CsCl-type RhAl, +2% uniaxial strain parallel to [110] | AM05 | lowest optical phonon frequency at Γ (imaginary shown as negative) 273.9 cm-1
Mg4Cu2SnGe in P-6m2 | PET-MAD-S 1.6 (machine-learned potential) | lowest optical phonon frequency at Γ (imaginary shown as negative) 39.24 cm-1
Ag2ZnSiO4 in Pc, +1% uniaxial strain along [001], other dimensions held | DFT (PBEsol) | lowest optical phonon frequency at Γ (imaginary shown as negative) 40.53 cm-1
monoclinic Zn3Al in C2/m, no. 12, ε_biax = -2% in the (010) plane | HISS | lowest optical phonon frequency at Γ (imaginary shown as negative) 82.70 cm-1
chalcopyrite ZnSiN2, ε_biax = +3% in the (110) plane | DFT (LDA) | lowest optical phonon frequency at Γ (imaginary shown as negative) 170.5 cm-1
monoclinic AlGaTe3 in Cc, no. 9, ε_biax = +2% in the (100) plane | HSE12s | lowest optical phonon frequency at Γ (imaginary shown as negative) 36.96 cm-1
α-Ti in P63/mmc | MACE-MPA-0 (machine-learned potential) | lowest optical phonon frequency at Γ (imaginary shown as negative) 111.3 cm-1
tetragonal MgLu2SiO6 in I4/m, no. 87 | DFT (PBEsol) | lowest optical phonon frequency at Γ (imaginary shown as negative) -203.8 cm-1 | one-third of the trace of the high-frequency dielectric tensor 4.356 | directionally averaged long-wavelength refractive index 2.087 | birefringence (ne − no) 0.107
trigonal CaMn2O8 in P-3m1, no. 164 | vdW-DF2 | lowest optical phonon frequency at Γ (imaginary shown as negative) 22.15 cm-1
rhombohedral ordered Sn0.4Si0.2Ge0.4 in R3m, no. 160, at 8 GPa | DFT (r2SCAN) | lowest optical phonon frequency at Γ (imaginary shown as negative) 22.75 cm-1
Cu2CdCl4 in P-42m, on the lattice of Cu2ZnCl4 | r2SCAN+D3(BJ) | lowest optical phonon frequency at Γ (imaginary shown as negative) 23.47 cm-1
orthorhombic Ta2NiIrPt2Zn2 in C222, no. 21, ε_biax = -0.8% in the (001) plane | DFT (PBEsol) | lowest optical phonon frequency at Γ (imaginary shown as negative) 71.19 cm-1
cubic CuO in F-43m, no. 216, uniaxial strain ∥ [110]: +2.4%, transverse dimensions constant | DFT (r2SCAN) | lowest optical phonon frequency at Γ (imaginary shown as negative) 293.5 cm-1
Na2AcBiSe4 in P2/m | SOGGA11 | lowest optical phonon frequency at Γ (imaginary shown as negative) 41.30 cm-1
rhombohedral LiBrF2 in R-3m, no. 166 | PET-MAD-S 1.6 (machine-learned potential) | lowest optical phonon frequency at Γ (imaginary shown as negative) 106.1 cm-1
InSiS3 in P-31m, +1% biaxial strain in the (0001) plane, other dimensions held | r2SCAN+D3(BJ) | lowest optical phonon frequency at Γ (imaginary shown as negative) 57.45 cm-1